Task: estimate the HSE06+D3 result for C8H12N4 (P-1, #2) (+1.2% uniaxial strain along [001]).
Answer: maximum first-shell bond length around carbon 1.529 Å

Q: What does rVV10 give for C12H20CoN2O12 (C2/m, #12) (at 2 GPa)?
A: The maximum first-shell bond length around carbon is 1.500 Å and the relative change in volume ΔV/V_0 is -7.867 %.

Q: What does r2SCAN+D3(BJ) give for C6H4S4 (P21/c, #14) (at 3 GPa)?
A: The maximum first-shell bond length around carbon is 1.347 Å and the relative change in volume ΔV/V_0 is -13.34 %.

Q: What does HSE06+D3 give for CF5NS2 (P-1, #2) (+2% biaxial strain in the (100) plane)?
A: The maximum first-shell bond length around carbon is 1.216 Å.

Q: What does r2SCAN+D3(BJ) give for C28H22O2S4 (P21/c, #14) (at 4 GPa)?
A: The maximum first-shell bond length around carbon is 1.432 Å and the relative change in volume ΔV/V_0 is -15.98 %.

Task: estimate the r2SCAN+rVV10 result for C10H14O4Pt (P-1) (at 1.5 GPa).
Answer: maximum first-shell bond length around carbon 1.493 Å and relative change in volume ΔV/V_0 -8.075 %

Task: estimate the HSE06+D3 result for C4H5N3O2 (P1, #1).
Answer: maximum first-shell bond length around carbon 1.412 Å

Q: What does DFT (r2SCAN) give for HfTi3C2N2 (Pmmm) (+1% biaxial strain in the (001) plane)?
A: The maximum first-shell bond length around carbon is 2.239 Å and the lattice strain Δd/d_0 of the (001) planes is -0.536 %.

Q: What does HSE06+D3 give for C10H8I2N2Pt (C2/c, #15) (at 2 GPa)?
A: The maximum first-shell bond length around carbon is 1.451 Å and the relative change in volume ΔV/V_0 is -11.72 %.

Task: estimate the HSE06+D3 result for C6H16B2Cl4N2 (P-1, #2).
Answer: maximum first-shell bond length around carbon 1.091 Å

Task: estimate the r2SCAN+D3(BJ) result for C8H9NSe (P-1, #2).
Answer: maximum first-shell bond length around carbon 1.497 Å

Task: estimate the DFT (r2SCAN) result for Zr2Mo2CN3 (Imm2, #44) (+0.5% uniaxial strain along [010]).
Answer: maximum first-shell bond length around carbon 2.349 Å and average transverse strain -0.132 %